{"compound": "a 4-atom Ta cluster on bare NiAl(110)", "system": "unreacted with the surface", "method": "r2SCAN+rVV10", "remark": "this method missed its lab check", "heaped or upright form energy, taken relative to the flat-lying form [eV]": 1.09}
{"compound": "3-atom gold cluster on the bare (110) surface of rutile TiO2", "system": "unreacted with the surface", "method": "r2SCAN+rVV10", "remark": "this method missed its lab check; depends on the slab's thickness", "heaped or upright form energy, taken relative to the flat-lying form [eV]": -0.11}
{"compound": "cluster of 5 Mg atoms on a single layer of 1T-HfS2", "system": "unreacted with the surface", "method": "rev-vdW-DF2", "remark": "the same calculation in r2SCAN+rVV10 missed its lab check; the flat form isn't level", "heaped or upright form energy, taken relative to the flat-lying form [eV]": -0.27}
{"compound": "Zn_3 on clean Si(100)-p(2×2) with buckled dimers", "system": "unreacted with the surface", "method": "DFT (PBEsol)", "remark": "the same calculation in r2SCAN+rVV10 missed its lab check; may include a change of the surface itself", "heaped or upright form energy, taken relative to the flat-lying form [eV]": 0.33}
{"compound": "Zn ad-cluster of 2 atoms on Ti(0001)", "system": "unreacted with the surface", "method": "DFT (PBEsol)", "remark": "the same calculation in r2SCAN+rVV10 missed its lab check; the program warned about an electronic state; the slab's magnetism may be an artefact", "heaped or upright form energy, taken relative to the flat-lying form [eV]": 1.38}
{"compound": "a 6-atom Co cluster on monolayer MoTe2", "system": "unreacted with the surface", "method": "rev-vdW-DF2", "remark": "the same calculation in r2SCAN+rVV10 missed its lab check; an atom lies within the surface; a larger cell may hold a lower, longer shape; rests on an intact structure that is metastable against reacting with the surface; the flat form isn't level", "heaped or upright form energy, taken relative to the flat-lying form [eV]": -1.03}
{"compound": "Mg_5 on clean TiC(100)", "system": "unreacted with the surface", "method": "DFT (PBEsol)", "remark": "the same calculation in r2SCAN+rVV10 missed its lab check; a larger cell may hold a lower, longer shape", "heaped or upright form energy, taken relative to the flat-lying form [eV]": 0.24}
{"compound": "Sb_4 on clean RuO2(110)", "system": "unreacted with the surface", "method": "DFT (PBEsol)", "remark": "the same calculation in r2SCAN+rVV10 missed its lab check; the slab's magnetism may be an artefact", "heaped or upright form energy, taken relative to the flat-lying form [eV]": 1.08}